Simulation summary

When AuH4WNTe4 [I-4] is calculated with r²SCAN+D3(BJ) (remark: doubtful: two programs disagree under rev-vdW-DF2), the electron effective mass is 1.33 m_e.